Calculated properties

Formula	System	Functional	Remark	Result
AlH2(EtCp) adsorbed on Al/Ir-terminated IrAl(110)	-	RPBE//rev-vdW-DF2	the same calculation in rev-vdW-DF2 missed its lab check on binding energies; a bond is so stretched that an adsorbate may be little more than its pieces; a pose with a barely broken bond is lower; some starts fell apart, so it may be short-lived	adsorption Gibbs free energy ΔG_ads(T, p) at T = 200 °C and p = 10 Pa, harmonic approximation -0.48 eV; adsorption Gibbs free energy ΔG_ads(T, p) at T = 300 °C and p = 10 Pa, harmonic approximation -0.20 eV; adsorption Gibbs free energy ΔG_ads(T, p) at T = 400 °C and p = 10 Pa, harmonic approximation 0.08 eV
bare Cu(111) slab	N atom (bonded to 3 Cu of the surface) of adsorbed atomic N, surface coverage 1.14 nm⁻²	PBEsol ΔSCF on r²SCAN+rVV10 geometries	-	N 1s binding energy (referenced to the Fermi level, calibrated to one measured line) 396.01 eV